Computed values

When CuHg2GaTeS3 (P1) is calculated with PET-OMat-S (machine-learned potential), the shear modulus (Hill average) is 21.25 GPa, the Young's modulus (Hill average) is 56.08 GPa, the highest zone-centre vibration of the computed cell is 301.3 cm⁻¹, the energy of mixing from CuHg2GaTe4 and CuHg2GaS4 in the I-4 structure is 19.84 meV/atom, the Poisson's ratio (Hill average) is 0.320 and the longitudinal speed of sound in a polycrystal is 3.559 km/s. We ran PET-OMAD-S (machine-learned potential) on CuAuCdGeTe4 (I-4) and found that its shear modulus (Hill average) is 15.68 GPa, its Young's modulus (Hill average) is 42.64 GPa, its elastic constant C11 is 65.16 GPa, its elastic constant C12 is 45.44 GPa, its elastic constant C13 is 43.70 GPa and its elastic constant C33 is 60.43 GPa.